compound  space group  case  theory  remark  result
Cu<sub>2</sub>HfAs<sub>2</sub>  P-3m1  substitutional S impurity at the As site, 1 of 18 replaced  MS1  -  near-Fermi-level density of states (DOS, window half-width ≈ 0.4 eV) 0.254 states/eV per atom
PtAgCu2  R-3m  (11-20) surface, 5.4 Å film  PET-OMat-S (machine-learned potential)  -  specific surface energy 1.46 J/m2
AgCuF6  R-3  -  r2SCAN+rVV10  doubtful: it includes the strain energy of another functional's geometry  heat of formation -1.44 eV per atom
Hg<sub>4</sub>Po<sub>3</sub>Te  Pm-3m  -  OFR2  -  heat of formation -0.01 eV per atom
Bi<sub>2</sub>AsS (11-20) surface  R-3m  4.0 Å thick  HSE06  -  work function φ 4.12 eV
LaInO<sub>3</sub>  P2<sub>1</sub>/m  neutral O monovacancy (site 1 of 3), calculated in a cell of 30 atoms  HSE06  -  calculated largest eigenvalue gap in the neighborhood of the Fermi level 2.635 eV; calculated ε(lowest unoccupied) − ε(highest occupied) 2.635 eV
Y<sub>3</sub>C<sub>2</sub>  R-3m  -  LDA  doubtful: it includes the strain energy of another functional's geometry  heat of formation -0.29 eV per atom
SrSc<sub>4</sub>Zn<sub>5</sub> (1 1 0) surface  P4/mmm  7.2 Å thick  HSE06  -  work function φ 3.61 eV